Computed values

According to HSE06 on r2SCAN geometries, an H atom (neighbours In at 1.86 Å (which has 5 O), In at 1.88 Å (5 O), In at 2.35 Å (5 O); nearest O at 2.42 and 2.45 Å) at an O vacancy holding one H (charge -1; as H on metal; the missing O was bonded to 3 In; nearest metals In at 1.9 Å, In at 2.0 Å, In at 2.2 Å, Zn at 3.0 Å and In at 3.1 Å) in non-crystalline InGaZnO4 (remark: such values missed their lab check, which had only other elements; a learned potential made the glass; it may ionize in a larger cell; metals trap two of the electrons, and in HSE06 such forms are almost never as stable as charge +1) has a C_Q(²H) of 0.062 MHz and an asymmetry parameter η of the electric field gradient tensor of 0.40.